DFT results

- amorphous InGaZnO4, Ga atom (bonded to 4 O; 3.52 Å from the defect) at an O vacancy holding one H (charge -1; as H on metal; the missing O was bonded to 3 In and 1 Zn; nearest metals Zn at 1.6 Å, In at 1.9 Å, In at 2.4 Å, In at 2.4 Å and Ga at 3.5 Å): LAK on r2SCAN geometries (remark: such values missed their lab check; a learned potential made the glass; metals trap two of the electrons, and in HSE06 such forms are almost never as stable as charge +1) C_Q(⁷¹Ga) 13.1 MHz